Calculated properties

According to PBEsol, MoRuN2 (space group P3m1) (at 15 GPa) has a DOS within ~0.2 eV of E_F of 0.691 states/eV per atom.

According to PBEsol, MnNi3N (space group P4/mmm) has a DOS within ~0.2 eV of E_F of 0.989 states/eV per atom, a spin polarization near E_F of -11.82 % and a largest single-site spin moment (m_max) of 2.633 Bohr magnetons.

According to LDA, orthorhombic BiAuH4 (space group Cmmm) (at 4.5 GPa) (remark: doubtful: the k-mesh, or the interpolation on it, may be too coarse) has a DOS within ~0.2 eV of E_F of 0.205 states/eV per atom.

According to LDA, CsCl-type ScMg (on the lattice of MgLu) has a DOS within ~0.2 eV of E_F of 1.307 states/eV per atom and a mean magnitude of the group velocity on the Fermi surface of 3.040 10⁵ m/s.

At the vdW-DF-cx level, monoclinic MoTaTe4 (space group Pm) shows a DOS within ~0.2 eV of E_F of 0.609 states/eV per atom, a Hill shear modulus of 33.80 GPa, a Hill-averaged Young's modulus of 83.70 GPa and a ν_H of 0.238.

According to rVV10, rhombohedral Hf2Si3C3Sn2 (space group R3m) (on the lattice of Ge2Si3C3Sn2) has a DOS within ~0.2 eV of E_F of 0.267 states/eV per atom.

At the PBE level, a nanosheet of SnTiS2Se2 (on the lattice of HfSnS2Se2) shows a DOS within ~0.2 eV of E_F of 0.217 states/eV per atom.

At the PBEsol level, tetragonal SbGa2AlN4 (space group P-42m) shows a DOS within ~0.2 eV of E_F of 0.272 states/eV per atom.

At the r2SCAN level, cubic AlPdHf (space group F-43m) shows a DOS within ~0.2 eV of E_F of 1.685 states/eV per atom and a mean magnitude of the group velocity on the Fermi surface of 1.640 10⁵ m/s.

At the PBE level, orthorhombic PtFe5Mn2 (space group Amm2) shows a DOS within ~0.2 eV of E_F of 1.239 states/eV per atom, a spin polarization near E_F of 12.52 % and a largest single-site spin moment (m_max) of 2.374 Bohr magnetons.

According to r2SCAN, tetragonal WMoO5 (space group I4mm) has a DOS within ~0.2 eV of E_F of 0.391 states/eV per atom.

At the PBEsol level, tetragonal Nb3TiCN3 (space group P4/mmm) (remark: doubtful: the k-mesh, or the interpolation on it, may be too coarse) shows a DOS within ~0.2 eV of E_F of 0.490 states/eV per atom.